Formula, Symmetry, System, Theory, Remark, Result
ordered ZnSe₀.₇₅S₀.₂₅, "R3m, #160", interstitial hydrogen, r2SCAN with HSE06 band edges, -, transition level ε(-/+) measured from the VBM 1.56 eV; transition level ε(-/+) measured down from the CBM 0.91 eV
SrV₃O₈ (strontium vanadium oxide), "C2/m, #12", "(101) surface, 2 O termination above 2 O and V", r2SCAN+U, -, azimuthally averaged tensile surface stress 1.7 N/m
clinobarylite (Be₂BaSi₂O₇), -, silicon vacancy, r2SCAN with HSE06 band edges, further charges may be stable, transition level ε(+/2+) measured from the VBM 1.63 eV; transition level ε(+/2+) measured down from the CBM 6.00 eV; transition level ε(0/+) measured from the VBM 2.15 eV; transition level ε(0/+) measured down from the CBM 5.49 eV; transition level ε(-/0) measured from the VBM 3.09 eV; transition level ε(-/0) measured down from the CBM 4.55 eV
ordered Sr₀.₂₅Ca₀.₇₅Te (201), "Cmmm, #65", "SrCa₃Te₄ termination above SrCa₃Te₄, from the bulk band edges", r2SCAN+rVV10, -, EA 2.78 eV
Sr2FeWO6, P21/c, -, r2SCAN+U, -, magnetization M 0.00 μ_B/atom
LuYO₄, "Cm, #8", "substitutional chlorine on the oxygen site, 2a (0.59, 0, 0.78)", r2SCAN with HSE06 band edges, -, free-to-bound emission linewidth at 300 K (electron capture in charge state 0) 0.75 eV
Cu₂VO₇P (010), "Cm, #8", Cu termination above 2 O, r²SCAN, -, μ_loc (topmost Cu atoms) 0.62 μB
Ca3Al2Ge2, Immm, "Ca migration by the interstitial mechanism, path: the easiest", r2SCAN on a learned potential's paths, -, migration barrier 0.13 eV
Rb3BAs2, C2/c, "(11-1) surface, ending in Rb over As, from the bulk band edges", r2SCAN+rVV10, -, EA 1.22 eV
CeNiAl₄ intermetallic, "Cmcm, #63", "(001) surface, Al termination above Al and CeNiAl", r²SCAN, -, work function φ 4.24 eV
sapphire (Al₂O₃), -, aluminum vacancy, HSE, v_Al can rearrange into a lower defect; shallow levels aren't counted, most negative stable charge state -3 e
Ca₂Sr₂As₂O (001), "I4/mmm, #139", "Sr termination above As, from the bulk band edges", r2SCAN+rVV10, -, EA 1.73 eV
Zr₂Ga intermetallic, "I4/mcm, #140", "(101) surface, Zr termination above Ga", r²SCAN, -, azimuthally averaged tensile surface stress 1.8 N/m
ErO₃H₃ (10-10), "P6₃/m, #176", "O termination above 2 H, from the bulk band edges", r²SCAN, 4f levels left out, EA 1.42 eV
La₂S₃O₁₂ (001), "C2/c, #15", a half-occupied layer of O termination above O, r²SCAN, -, energy of occupied surface states above the valence band maximum 0.14 eV; bulk CBM minus lowest unoccupied surface-state energy 0.21 eV; azimuthally averaged tensile surface stress 1.0 N/m
Mg5CdS6, C2/m, interstitial Mg, r2SCAN with HSE06 band edges, further charges may be stable, unpaired-spin count for q = +2 0.00; unpaired-spin count for q = +1 1
CdZnS2, Pna21, "S on Zn's site, in the growth that favours it most", r2SCAN with HSE06 band edges, -, ΔH_f (E_F = E_VBM + E_g/2) 2.16 eV
CaSi2O5, P-1, "(011) surface, ending in Si over O, from the bulk band edges", r²SCAN, -, EA 1.07 eV
zinc-blende InAs, -, substitutional iodine on the arsenic site, DD-RSH-CAM, further charges may be stable, transition level ε(+/2+) measured from the VBM 0.46 eV; transition level ε(+/2+) measured down from the CBM 0.01 eV; transition level ε(0/+) measured from the VBM 0.47 eV; transition level ε(0/+) measured down from the CBM 0.00 eV
LaY₁₅O₂₄ (lanthanum yttrium oxide), "C2, #5", -, r²SCAN, -, volume 15.1 Å^3/atom
ordered Ga₁.₅Al₀.₅O₃, "R-3, #148", "oxygen vacancy, Wyckoff site 18f, x = 0.01, y = 0.7, z = 0.12", r2SCAN with HSE06 band edges, further charges may be stable, zero-phonon line energy E_ZPL for capture of a hole by the defect with charge 0 3.26 eV; Franck-Condon shift d_FC for capture of a hole by a center of charge 0 1.47 eV; average phonon energy ⟨ħω⟩ for hole trapping at a defect of charge 0 47 meV; Huang–Rhys factor (lower bound) for hole capture in the 0 charge state 31.2; crossing-point barrier for nonradiative multiphonon hole capture by the center in charge state 0 0.55 eV; emission maximum assuming radiative hole capture by a center of charge 0 1.79 eV
tetragonal double perovskite TaYBa₂O₆, -, substitutional potassium on the barium site, r2SCAN with HSE06 band edges, -, ZPL energy for electron capture by the 0 charge state 4.36 eV; lattice relaxation energy for electron capture by the 0 charge state 1.29 eV; average phonon energy ⟨ħω⟩ for electron trapping at a defect of charge 0 51 meV; lower-bound estimate of the Huang–Rhys parameter S for electron trapping in charge state 0 25.1; classical nonradiative multiphonon (NMP) barrier for electron capture in charge state 0 1.82 eV; photoluminescence peak energy for radiative recombination of a conduction-band electron with the defect in charge state 0 3.06 eV
Gd₂IrO₆ (gadolinium iridium oxide), "P2₁2₁2₁, #19", "(120) surface, a half-occupied layer of O termination above a half-occupied layer of O, O, IrO, O, Gd₂IrO₇ and Gd, from the bulk band edges", r²SCAN, -, EA 5.16 eV
PbTi₃O₇ (lead titanium oxide), "P2₁/m, #11", titanium antisite on the lead site, HSE, further charges may be stable, transition level ε(+/2+) measured from the VBM 2.57 eV; transition level ε(+/2+) measured down from the CBM 0.75 eV